Computed values

- ZrTcSb (Pnma): DFT-r2SCAN magnetic moment 0.00 μB per atom
- Ir3AgZn2Al2 (P4/mmm): DFT-r2SCAN magnetic moment 0.00 μB per atom
- Y(NH2)3 (R-3): r2SCAN+D3 magnetic moment 0.00 μB per atom
- NiPdGe (P-62m): DFT-r2SCAN magnetic moment 0.00 μB per atom
- Li₂Ni₂TiO₅ (C2/m): r2SCAN+U magnetic moment 0.00 μB per atom
- CsPb3 (P63/mmc): DFT-PBEsol magnetic moment 0.00 μB per atom
- LuHS (P-6m2): r2SCAN+D4 magnetic moment 0.00 μB per atom
- ZnPt(CN)₄ (P4₂/mcm): DFT-r2SCAN magnetic moment 0.00 μB per atom
- Li₂SrTe₂ (P-3m1): DFT-HSE06 magnetic moment 0.00 μB per atom
- Li₃Cu₃V₂Se₈ (R3m): DFT-r2SCAN magnetic moment 0.00 μB per atom
- BaPb₂S₃ (I4/mmm): r2SCAN+rVV10 magnetic moment 0.00 μB per atom
- LaTiNbO₆ (Pc): DFT-r2SCAN magnetic moment 0.00 μB per atom